Calculated properties

Calculations on Sn substituting for Hf complexed with an O interstitial in monoclinic HfO₂ (P2₁/c) (charge -1, spin 1/2, about C1 symmetry, nucleus: Hf with 8 O at 2.06 to 2.32 Å, 2.1 Å from the atom with the most spin) with PBEsol on HSE06 geometries (remark: this charge is never the stable one; the isotropic part lacks core polarization) yield an isotropic component of the ¹⁷⁷Hf hyperfine tensor of -20.8 MHz and a ¹⁷⁷Hf anisotropic hyperfine parameter b (A∥ = a + 2b) of -0.50 MHz.

With rev-vdW-DF2, we obtain for the band of the symmetric C-H stretch of CH3 bonded to N (6 modes per cell) at the reacting site after the step Zn-O-H* + Hf(NMe2)4 → Zn-O-Hf(NMe2)3* + HNMe2 (earlier: ZnMe2 binds at O-H and loses Me as CH4, then H2O replaces the grafted group's Me with OH, releasing CH4) on Q³ α-cristobalite SiO₂(101) surface (4.9 SiOH nm⁻²) (in-plane cell area of 1.6 nm²) (remark: not checked against measurements; the product may have lower forms) an absolute IR intensity A per cell (E-field perpendicular to the surface) of 150 km/mol.